Simulation summary

ZnSe (R3m), -2% biaxial strain in the (0001) plane by hybrid DFT (HSE06) → perpendicular strain ε_⊥ along the (0001) normal 1.236 %
hexagonal CdHOBr (P63mc), +4.5% (0001) biaxial strain by DFT (r2SCAN) → perpendicular strain ε_⊥ along the (0001) normal -5.895 %
hexagonal AgF (P63/mmc), +2.4% (0001) biaxial strain by DFT (r2SCAN) → perpendicular strain ε_⊥ along the (0001) normal -2.621 %
Ta2Nb2CN (P3m1), -2% biaxial strain in the (0001) plane by DFT (r2SCAN) → perpendicular strain ε_⊥ along the (0001) normal 1.568 %
rhombohedral MgSn4Se5 (R-3m), +0.5% (0001) biaxial strain by DFT (r2SCAN) → perpendicular strain ε_⊥ along the (0001) normal -0.481 %
rhombohedral ordered AlP0.8Sb0.2 (R3m), +1% (0001) biaxial strain by DFT (r2SCAN) → perpendicular strain ε_⊥ along the (0001) normal -0.479 %
Sr2TeI2 (P-3m1), -1% biaxial strain in the (0001) plane by HSE06+D3 → perpendicular strain ε_⊥ along the (0001) normal 0.949 %
trigonal Al2NP (P3m1), -0.5% (0001) biaxial strain by DFT (r2SCAN) → perpendicular strain ε_⊥ along the (0001) normal 0.291 %
Ga7N2P2As3 (R3m), +0.75% biaxial strain in the (0001) plane by DFT (r2SCAN) → perpendicular strain ε_⊥ along the (0001) normal -0.333 %
rhombohedral B2NP (R3m), +0.75% (0001) biaxial strain by DFT (r2SCAN) → perpendicular strain ε_⊥ along the (0001) normal -0.170 %
trigonal CsRbLiInH6 (P3m1), +1.6% (0001) biaxial strain by DFT (r2SCAN) → perpendicular strain ε_⊥ along the (0001) normal -0.034 %
SrOs2O6 (P-31m), +0.5% biaxial strain in the (0001) plane by DFT (r2SCAN) → perpendicular strain ε_⊥ along the (0001) normal -0.720 %
trigonal ScIn2N3 (P3m1), +2% (0001) biaxial strain by DFT (r2SCAN) → perpendicular strain ε_⊥ along the (0001) normal -1.426 %
rhombohedral In6WO12 (R-3), +1.5% (0001) biaxial strain by DFT (r2SCAN) → perpendicular strain ε_⊥ along the (0001) normal -1.260 %
V2SiMoC4 (P3m1), -1% biaxial strain in the (0001) plane by DFT (r2SCAN) → perpendicular strain ε_⊥ along the (0001) normal 0.929 %
rhombohedral CaZn3SeTe3 (R3m), -0.8% (0001) biaxial strain by DFT (r2SCAN) → perpendicular strain ε_⊥ along the (0001) normal 0.529 %
trigonal Ge6SiC (P3m1), -1.5% (0001) biaxial strain by DFT (r2SCAN) → perpendicular strain ε_⊥ along the (0001) normal 0.492 %
rhombohedral ordered GaSe0.5S0.5 (R3m), +1% (0001) biaxial strain by r2SCAN+D3(BJ) → perpendicular strain ε_⊥ along the (0001) normal -0.586 %
rhombohedral NaAg2InCl6 (R3), -4.5% (0001) biaxial strain by DFT (r2SCAN) → perpendicular strain ε_⊥ along the (0001) normal 6.188 %
Cs2Rb2BeAsP (R3m), +1.5% biaxial strain in the (0001) plane by DFT (r2SCAN) → perpendicular strain ε_⊥ along the (0001) normal -0.630 %
Sn3Ge2S10 (P-3m1), -1.6% biaxial strain in the (0001) plane by r2SCAN+rVV10 → perpendicular strain ε_⊥ along the (0001) normal 1.196 %
trigonal ordered In0.375Ga0.625Se0.625S0.375 (P3m1), +1.5% (0001) biaxial strain by r2SCAN+D3(BJ) → perpendicular strain ε_⊥ along the (0001) normal -1.000 %
trigonal LaYO3 (P3m1), -2.25% (0001) biaxial strain by DFT (r2SCAN) → perpendicular strain ε_⊥ along the (0001) normal 2.595 %
rhombohedral ordered Mg0.5Zn0.5Se (R3m), +1.5% (0001) biaxial strain by DFT (r2SCAN) → perpendicular strain ε_⊥ along the (0001) normal -0.998 %
trigonal Sr3TiAl2O9 (P-3m1), +1% (0001) biaxial strain by DFT (r2SCAN) → perpendicular strain ε_⊥ along the (0001) normal -0.612 %
trigonal Hf2TiTe6 (P-3m1), -2% (0001) biaxial strain by r2SCAN+D3(BJ) → perpendicular strain ε_⊥ along the (0001) normal 1.265 %
trigonal CaVZnF6 (P312), +2.4% (0001) biaxial strain by hybrid DFT (HSE06) → perpendicular strain ε_⊥ along the (0001) normal -3.556 %
rhombohedral ordered Mg0.25Cd0.75S0.5Se0.5 (R3m), -2% (0001) biaxial strain by hybrid DFT (HSE06) → perpendicular strain ε_⊥ along the (0001) normal 1.601 %
trigonal HfPtSe3Te (P3m1), +0.75% (0001) biaxial strain by r2SCAN+D3(BJ) → perpendicular strain ε_⊥ along the (0001) normal -0.691 %
TiCoGe (P-62m), +3.6% biaxial strain in the (0001) plane by DFT (PBEsol) → perpendicular strain ε_⊥ along the (0001) normal -4.418 %
rhombohedral ordered InP0.2Sb0.8 (R3m), +1.5% (0001) biaxial strain by DFT (r2SCAN) → perpendicular strain ε_⊥ along the (0001) normal -0.869 %
MgCd3SSe3 (R3m), +1% biaxial strain in the (0001) plane by hybrid DFT (HSE06) → perpendicular strain ε_⊥ along the (0001) normal -0.816 %